First-principles data

Crystal; Case; Theory; Remark; Segregation energy from the film's middle (negative if favorable) [eV per Sm]
m-HfO2 (-111) slab in vacuum (P21/c, 6 cation layers); bare, doped with 2 Sm for Hf and 1 O vacancy per 44 Å² cell, dopants in the outermost cation layer; LDA on r2SCAN+rVV10 geometries; the same calculation in r2SCAN+rVV10 missed its lab check; -1.324